Simulation summary

With r²SCAN, we obtain for aluminum diboride (AlB$_2$) (P6/mmm, #191) (temp. 300 K) (remark: metallic, and in good metals electrons carry most of the heat; the lattice part leaves out scattering by electrons, so may be too high) an electronic thermal conductivity by Wiedemann Franz at 300 K of 180 W/(m K), a lattice thermal conductivity of 33 W/(m K), an isotopically pure lattice thermal conductivity of 36 W/(m K), a lattice thermal conductivity in 100 nm grains of 24 W/(m K), a lattice thermal diffusivity of 11 mm²/s, an isochoric heat capacity of 3.10 MJ/(m³ K) and a heat capacity weighted anharmonic linewidth percent of frequency of 1.4.

With r²SCAN, we obtain for titanium trialuminide (TiAl$_3$) (I4/mmm, #139) (temp. 300 K) (remark: metallic, and in good metals electrons carry most of the heat; the lattice part leaves out scattering by electrons, so may be too high) an electronic thermal conductivity by Wiedemann Franz at 300 K of 53 W/(m K), a lattice thermal conductivity (a) of 34 W/(m K), a lattice thermal conductivity (b) of 34 W/(m K) and a lattice thermal conductivity (c) of 13 W/(m K).